Computed values

m-HfO2, Ta in an interstitial position, charge +2, spin 1/2, about C1 symmetry, nucleus: Hf with 7 O at 2.05 to 2.25 Å, 3.83 Å from the atom with the most spin / HSE06 (remark: hardly checked against measurements for such a metal; the isotropic part lacks core polarization) / principal ¹⁷⁷Hf hyperfine value (smallest in size) 6.84 MHz / principal ¹⁷⁷Hf hyperfine value (middle in size) 7.13 MHz / principal ¹⁷⁷Hf hyperfine value (largest in size) 8.22 MHz